Calculated properties

PET-OMat-S (machine-learned potential) run on Pt2VTa5 (space group P-4m2), Pd_Pt, 1/8 substitution finished: substitution energy = 1.21 eV
DFT-r2SCAN run on InPd (space group Pm-3m), Sb_Pd, 1/16 substitution finished: substitution energy = 2.98 eV
DFT-PBEsol run on Al7La2Mg (space group P-4m2), Pb_Al (site 2 of 5), 1/28 substitution finished: substitution energy = 0.90 eV
DFT-PBEsol run on Hf4SnC2Bi (space group P-6m2), Ga_Sn, 1/4 substitution (remark: doubtful) finished: substitution energy = 0.12 eV
mBEEF run on wolframite-type TaGaO4, Ag_Ta, 1/8 substitution (remark: doubtful: it includes the strain energy of another functional's geometry) finished: substitution energy = 12.47 eV
DFT (LDA) run on CoYSi (space group P4/nmm), Ti_Y, 1/8 substitution (remark: doubtful: it includes the strain energy of another functional's geometry) finished: substitution energy = 0.55 eV
TM run on InAgMg2Se4 (space group I-42m), Ga_In, 1/5 substitution (remark: doubtful: it includes the strain energy of another functional's geometry) finished: substitution energy = -0.15 eV
SevenNet-0 (machine-learned potential) run on ordered Hf0.75Ti0.25O2 (space group P-43m), F_O (3-fold site), 1/16 substitution finished: substitution energy = 0.66 eV